Calculated properties

Compound & Space group & System & Theory & Remark & Surface formation energy [J/m2] & lab value \\
\hline
ZnMg$_{3}$O$_{4}$(100) & P4/nmm, No. 129 & film 7.5 angstroms in thickness & HSE06 hybrid DFT & - & 2.2 & - \\
Al$_{2}$InIr$_{3}$(110) & P4/mmm, No. 123 & film 6.3 angstroms in thickness & r2SCAN+rVV10 & doubtful: it includes the strain energy of another functional's geometry & 2.3 & - \\
WRaF$_{6}$(11$\bar{2}$0) & R$\bar{3}$m, No. 166 & film 3.8 angstroms in thickness & HSE06 hybrid DFT & doubtful: it includes the strain energy of another functional's geometry & 0.2 & - \\
AgLiC$_{2}$(11$\bar{2}$0) & P$\bar{6}$m2, No. 187 & film 5.6 angstroms in thickness & r2SCAN meta-GGA & - & 0.3 & - \\
BiInAu(11$\bar{2}$0) & P6$_{3}$mc, No. 186 & film 9.0 angstroms in thickness & HSE06 hybrid DFT & doubtful: it includes the strain energy of another functional's geometry & 0.3 & - \\
Au$_{3}$InSbBi(010) & P2$_{1}$/m, No. 11 & film 4.1 angstroms in thickness & GAM & doubtful: it includes the strain energy of another functional's geometry & 0.1 & - \\
BiAgSr(010) & Pnma, No. 62 & film 9.9 angstroms in thickness & r2SCAN meta-GGA & doubtful: it includes the strain energy of another functional's geometry & 0.7 & - \\
InAgAuCa(110) & F$\bar{4}$3m, No. 216 & film 4.9 angstroms in thickness & optB88-vdW & doubtful: it includes the strain energy of another functional's geometry & 0.8 & - \\
Pt2NiCu9 & P-3m1 & (0001) surface, 18.8 Å film & DFT (PBEsol) & - & 1.6 & - \\
FePtO$_{2}$(11$\bar{2}$0) & R$\bar{3}$m, No. 166 & film 4.2 angstroms in thickness & HSE06 hybrid DFT & doubtful: it includes the strain energy of another functional's geometry & 1.5 & - \\
Ga$_{4}$CuPt(101) & P4/mmm, No. 123 & film 6.7 angstroms in thickness & r2SCAN meta-GGA & - & 0.9 & - \\
Cu$_{3}$Pt(0001) & P6$_{3}$/mmc, No. 194 & film 10.6 angstroms in thickness & BLYP & doubtful: it includes the strain energy of another functional's geometry & 1.0 & - \\
AuPd$_{2}$Ba(10$\bar{1}$0) & R$\bar{3}$m, No. 166 & film 8.0 angstroms in thickness & r2SCAN+SOC & doubtful: it includes the strain energy of another functional's geometry & 1.1 & - \\
Zr2VC & P63/mmc & (11-20) surface, 6.4 Å film & r2SCAN meta-GGA & doubtful & 1.6 & - \\
BiSn$_{3}$Te$_{4}$(10$\bar{1}$0) & R$\bar{3}$m, No. 166 & film 5.3 angstroms in thickness & r2SCAN meta-GGA & - & 0.2 & - \\
BeP$_{2}$(001) & P4$_{1}$2$_{1}$2, No. 92 & film 4.2 angstroms in thickness & PET-OMat-S (machine-learned potential) & - & 0.7 & - \\
Hf3CoGa3 & C2/m & (001) surface, 12.4 Å film & DFT (PBEsol) & - & 2.2 & - \\
brookite TiO2 & Pbca & (010) surface, 13.8 Å film & DFT-LDA & doubtful: it includes the strain energy of another functional's geometry & 1.2 & TiO2 (brookite, Pbca): mean surface energy 1 J/m² (calorimetry) \\
Sc$_{2}$Te$_{3}$(0001) & R$\bar{3}$c, No. 167 & film 6.6 angstroms in thickness & PET-OMat-S+D3(BJ) (machine-learned potential) & - & 0.9 & - \\
RaBe2P2 & I4/mmm & (100) surface, 5.6 Å film & r2SCAN+D3(BJ)-ATM & - & 1.1 & - \\
Sc$_{6}$TeO$_{12}$(11$\bar{2}$0) & R$\bar{3}$, No. 148 & film 9.2 angstroms in thickness & r2SCAN+D3(BJ)-ATM & - & 1.6 & - \\
tetrataenite (FeNi) & - & (110) surface, film 8.7 angstroms in thickness & EAM (force field) & - & 1.7 & - \\
Bi$_{2}$SrO$_{6}$(10$\bar{1}$1) & P6$_{3}$/mcm, No. 193 & film 6.6 angstroms in thickness & rev-vdW-DF2 & doubtful: it includes the strain energy of another functional's geometry & 1.1 & - \\
Sn$_{2}$Mg$_{2}$GeO$_{8}$(100) & C2/m, No. 12 & film 15.0 angstroms in thickness & rigid-ion Morse (force field) & - & 0.9 & - \\